Formula & Symmetry & Case & Method & Remark & Result \\
\hline
an extra Au atom in amorphous Si3N4 & - & charge +3, Fermi level at mid-gap, mean over cells' lowest sites & HSE06 on r²SCAN geometries & not checked against measurements; a learned potential made the glass; charge or spin leaves the guest in some cells; the guest binds to a flaw of the glass in some cells & solution energy (against a free Au atom) 3.32 eV \\
Na$_2$Si$_2$O$_5$ (amorphous) & - & one N2 molecule, min.-energy site, 1 cell, d(center–nearest atom) = 2.85 Å in pristine glass, min. contact d(N···Na) = 2.45 Å & r²SCAN+rVV10 & not checked against measurements; a learned potential made the glass & solution energy (from the free gas, negative if bound) -0.19 eV; zero-point correction to the solution energy 0.05 eV \\
nickel disilicide & Fm$\bar{3}$m & Nb dopant on a Si site, element-rich limits at μ$_i$ = μ$_i$(pure element) or where a vacancy formation energy reaches zero, other compounds neglected & RPBE on r²SCAN geometries & not checked against measurements & solution energy (Ni-rich, Nb from bulk Nb) 0.10 eV; solution energy (Si-rich, Nb from bulk Nb) 0.57 eV \\
an extra Ti atom in hydrogenated amorphous silicon carbonitride (SiCN:H) with 21% H & - & charge +2, Fermi level at mid-gap, mean over cells' lowest sites & DFT-r2SCAN & not checked against measurements; the glass is a bond-switching model; the guest binds to a flaw of the glass in some cells & solution energy (against bulk Ti) -0.96 eV; solution energy (against a free Ti atom) -5.60 eV \\
NbAl3 & I4/mmm & V on Nb's site, rich limits set by the pure elements or spontaneous vacancies, ignoring other compounds & RPBE on r²SCAN geometries & not checked against measurements & solution energy (Nb-rich, V from bulk V) 0.64 eV; solution energy (Al-rich, V from bulk V) -1.03 eV \\
interstitial Rh atom in sp²-bonded a-BN & - & defect charge +1, E$_F$ at mid-gap, mean over cells (lowest-energy site in each) & r²SCAN+rVV10 on r²SCAN geometries & not checked against measurements; the glass is a bond-switching model; the guest binds to a flaw of the glass in some cells; the glass settled further in some cells & solution energy (against bulk Rh) 1.71 eV; solution energy (against a free Rh atom) -4.08 eV \\
IrAl & Pm$\bar{3}$m & Pt dopant on an Ir site & optB86b-vdW on r²SCAN geometries & not checked against measurements & solution energy (against bulk Pt and bulk Ir) 0.43 eV \\
tantalum disilicide & P6$_2$22 & Fe dopant on a Ta site, element-rich limits at μ$_i$ = μ$_i$(pure element) or where a vacancy formation energy reaches zero, other compounds neglected & optB86b-vdW on r²SCAN geometries & not checked against measurements & solution energy (Ta-rich, Fe from bulk Fe) 1.66 eV; solution energy (Si-rich, Fe from bulk Fe) 0.29 eV \\
Ti$_2$AlN & P6$_3$/mmc & Na dopant on an Al site & DFT-r2SCAN & not checked against measurements & solution energy (against bulk Na and bulk Al) 3.16 eV \\
P atom inserted into amorphous MoN & - & seeded in the largest open-volume sites and relaxed, site-averaged & RPBE on r²SCAN geometries & not checked against measurements; a learned potential made the glass & solution energy (against bulk P) 0.52 eV \\
extra Y atom in organosilicate glass (SiCOH) with one methyl group to three Si & - & defect charge +1, E$_F$ at mid-gap, mean over cells (lowest-energy site in each) & PBEsol on r²SCAN geometries & not checked against measurements; the glass is a bond-switching model & solution energy (against bulk Y) -0.85 eV; solution energy (against a free Y atom) -5.46 eV \\
TiSi2 & Cmcm & C trapped at a vacancy of Si, the lowest of the inequivalent Si sites, C next to 2 Si and 2 Ti, including the vacancy's formation, C taken from diamond, removed Si referred to the pure element & DFT-r2SCAN & not checked against measurements & solution energy (without zero-point energy) 1.99 eV \\
Hf$_2$Si$_2$O$_5$N$_2$ (amorphous) & - & one Ar atom, min.-energy site, 1 cell, d(center–nearest atom) = 2.55 Å in pristine glass, min. contact d(Ar···O) = 2.77 Å & PBE0-D3(BJ) on r²SCAN+rVV10 geometries & not checked against measurements; a learned potential made the glass & solution energy (from the free gas, negative if bound) 0.94 eV \\
purple plague & Fm$\bar{3}$m & Bi dopant on an Al site, element-rich limits at μ$_i$ = μ$_i$(pure element) or where a vacancy formation energy reaches zero, other compounds neglected & DFT-r2SCAN & not checked against measurements & solution energy (Au-rich, Bi from bulk Bi) 1.27 eV; solution energy (Al-rich, Bi from bulk Bi) 1.99 eV \\
tantalum nitride & P$\bar{6}$2m & Ir dopant on a N site, element-rich limits at μ$_i$ = μ$_i$(pure element) or where a vacancy formation energy reaches zero, other compounds neglected & optB86b-vdW on r²SCAN geometries & not checked against measurements; may not be converged with the cell's size & solution energy (Ta-rich, Ir from bulk Ir) 5.38 eV; solution energy (N-rich, Ir from bulk Ir) 8.06 eV \\
Bi atom inserted into amorphous W$_{64}$B$_{20}$N$_{16}$ & - & seeded in the largest open-volume sites and relaxed, site-averaged & DFT-r2SCAN & not checked against measurements; a learned potential made the glass & solution energy (against bulk Bi) 3.04 eV \\
Nb$_4$N$_3$ & I4/mmm & vanadium dopant on a Nb site, most stable of the symmetry-inequivalent sites, chemical-potential limits from the pure elements or the onset of spontaneous vacancies, other compounds neglected & DFT-r2SCAN & not checked against measurements & solution energy (Nb-rich, V from bulk V) 0.03 eV; solution energy (N-rich, V from bulk V) -1.60 eV \\
In atom inserted into amorphous Y$_2$O$_3$ & - & defect charge +2, E$_F$ at mid-gap, mean over cells (lowest-energy site in each) & PBEsol on r²SCAN geometries & not checked against measurements; a learned potential made the glass; the glass settled further in some cells & solution energy (against bulk In) 0.88 eV; solution energy (against a free In atom) -1.84 eV \\
Ni atom inserted into amorphous SnO$_2$ & - & defect charge +3, E$_F$ at mid-gap, mean over cells (lowest-energy site in each) & r²SCAN+rVV10 on r²SCAN geometries & not checked against measurements; a learned potential made the glass & solution energy (against bulk Ni) -3.18 eV; solution energy (against a free Ni atom) -8.03 eV \\
Rh atom inserted into amorphous SrTiO$_3$ & - & defect charge +3, E$_F$ at mid-gap, mean over cells (lowest-energy site in each) & r²SCAN+rVV10 on r²SCAN geometries & not checked against measurements; a learned potential made the glass & solution energy (against bulk Rh) 2.07 eV; solution energy (against a free Rh atom) -3.71 eV \\
NbN & P-6m2 & Be on Nb's site & DFT-r2SCAN & not checked against measurements & solution energy (against bulk Be and bulk Nb) 3.64 eV \\
niobium disilicide & P6$_2$22 & La dopant on a Nb site, element-rich limits at μ$_i$ = μ$_i$(pure element) or where a vacancy formation energy reaches zero, other compounds neglected & optB86b-vdW on r²SCAN geometries & not checked against measurements & solution energy (Nb-rich, La from bulk La) 3.86 eV; solution energy (Si-rich, La from bulk La) 2.26 eV \\
CuAl2 & I4/mcm & K on Cu's site, rich limits set by the pure elements or spontaneous vacancies, ignoring other compounds & RPBE on r²SCAN geometries & not checked against measurements & solution energy (Cu-rich, K from bulk K) 5.09 eV; solution energy (Al-rich, K from bulk K) 4.63 eV \\
iridium oxide & P4$_2$/mnm & interstitial Be & DFT-r2SCAN & not checked against measurements & solution energy (against bulk Be) -2.05 eV \\